We ran LDA on hexagonal HfScAl [P63/mmc] and found that its mean density of states in a window of roughly ±0.2 eV centred on EF is 1.529 states/eV per atom. We ran vdW-DF2 on triclinic CuMnO2 [P-1] (under uniaxial strain of +1% in the [100] direction) and found that its magnetic moment per atom is 0.00 μB/atom. We ran HSE06 on orthorhombic ZrCoNi [Cmcm] (at the lattice parameters of TaCoNi) and found that its calculated band gap Eg is 0.00 eV. We ran HSE06 on Sr2TaNO3 [Immm] and found that its maximum distance from N to its first-shell neighbors is 2.026 Å.